First-principles data

Calculations on δ-TaN (#225) with r²SCAN yield a tensile strain at the peak stress of 12 % and an ideal tensile strength along a cube axis of 27.6 GPa. Calculations on NbP (#187) with r²SCAN yield a tensile strain at the peak stress of 24 % and an ideal tensile strength along c of 47.5 GPa.